a-InGaZnO (In:Ga:Zn = 3:1:2), In atom (bonded to 5 O; 3.73 Å from the defect) at an O vacancy (charge +2; the missing O was bonded to 3 In and 1 Ga; nearest metals Ga at 2.2 Å, In at 2.3 Å, In at 2.4 Å, In at 2.5 Å and Zn at 3.2 Å) by r2SCAN meta-GGA (remark: not checked against measurements; a learned potential made the glass; without the cell's charged background, about 0.2 eV higher per unit of positive charge; with the core hole its sign may differ) → initial-state contribution to the In 1s binding energy shift from the average over In atoms in the defect-free film 0.33 eV, In 1s BE shift (initial state only, same atom, defective minus pristine) 0.07 eV
a-InGaZnO4 (low density, 5.24 g/cc), In atom (bonded to 6 O; 2.94 Å from the defect) at an O vacancy holding one H (charge -1; as H on metal; the missing O was bonded to 2 Ga and 1 Zn; nearest metals Zn at 1.5 Å, Ga at 1.7 Å, Ga at 2.1 Å, In at 3.3 Å and In at 3.8 Å) by r2SCAN meta-GGA (remark: not checked against measurements; a learned potential made the glass; metals trap two of the electrons, and in HSE06 such forms are almost never as stable as charge +1; without the cell's charged background, about 0.2 eV higher per unit of positive charge; with the core hole its sign may differ) → initial-state contribution to the In 1s binding energy shift from the average over In atoms in the defect-free film -0.01 eV, In 1s BE shift (initial state only, same atom, defective minus pristine) -0.18 eV